First-principles data

Task: estimate the DFT (PBEsol) result for Mg1 O2 Zn1 (space group P4/mmm) (+3% [110] uniaxial strain).
Answer: E(ε) − E(0) 4.575 meV atom⁻¹ and tension-positive uniaxial stress 5.045 GPa